Ni2GeSi [Pmn2_1, #31], uniaxial strain ∥ [001]: +1.5%, transverse dimensions constant; DFT (PBEsol); density of states within about 0.2 eV of the Fermi level 0.305 states/eV per atom; energy relative to the unstrained cell 1.786 meV/atom; uniaxial stress, positive in tension 2.987 GPa
CoCuSbP [P3m1], -1% biaxial strain in the (11-20) plane; RPBE; volume 16.3 Å³/atom
InAlPSb [P3m1, #156], (11-20) biaxial strain, ε = +1.5%; PET-OMAD-S (machine-learned potential); lowest optical phonon at the zone centre (negative if imaginary) 48.38 cm⁻¹
HgZnSSe [R3m], +2% biaxial strain in the (0001) plane; DFT-LDA; energy relative to the unstrained cell 5.609 meV/atom; mean in-plane stress, positive in tension 1.915 GPa
CdMnSe2 [Cm, #8], (010) biaxial strain, ε = +0.8%; PET-OMat-S (machine-learned potential); volume 28.0 Å³/atom
BiTlSe2 [R-3m, #166]; DFT (PBEsol); volume 28.8 Å³/atom
15R-zinc sulphide [R3m, #160], initial space group R3m, form 2; DFT (PBEsol); formation energy -0.81 eV/atom; vs observed: ZnS (phase not stated): formation enthalpy = -202.9 kJ/mol (298 K)
LaTiO3 [R-3c], at 2 GPa; DFT (r2SCAN); lattice constant a 5.597 Å; lattice constant c 13.43 Å; density 6.423 g/cm³; mean distance to the nearest neighbour 2.088 Å; mean distance from the Ti site to its 6 nearest neighbours 1.994 Å
CoRu [P4/mmm, #123]; PET-OMat-S (machine-learned potential); elastic constant C44 198.4 GPa; Poisson's ratio (Hill average) 0.253; longitudinal speed of sound in a polycrystal 6.125 km/s; transverse speed of sound in a polycrystal 3.521 km/s; elastic Debye temperature 506.2 K
Mg2HfSiO6 [R3, #146]; DFT (PBE); formation energy -2.85 eV/atom
α-aluminium fluoride, shear strain of +1.5% between the [1-100] and [11-20] directions; DFT (PBEsol) (remark: without LO-TO splitting); highest zone-center phonon frequency 694 cm-1
HgZnBr4, sheet; DFT (PBE); calculated band gap 2.18 eV
La3Ir8Ag [R3m]; DFT (PBEsol); formation energy -0.45 eV/atom
cubic rhenium trioxide [Pm-3m, #221], initialized in Pm-3m symmetry; DFT (PBEsol); lattice constant a 3.744 Å; density 7.411 g/cm³; mean distance to the nearest neighbour 1.872 Å; shortest distance from Re to another atom 1.872 Å; vs observed: a = 3.75 Å (cubic), density = 7.38 g/cm³ (D0_9)
SnSi2 [P3m1, #156]; PET-OMat-S (machine-learned potential); volume 25.0 Å³/atom
CsLaIrO4 [I4mm, #107]; rSCAN (remark: doubtful: it includes the strain energy of another functional's geometry); formation energy -1.86 eV/atom